Calculated properties

1. Hf3TiSe8 [R-3m]: rev-vdW-DF2 calculated E_gap 0.00 eV
2. ZrHfGaC [P3m1], same cell size and shape as ZrNbGaC: HSE06 hybrid DFT calculated E_gap 0.00 eV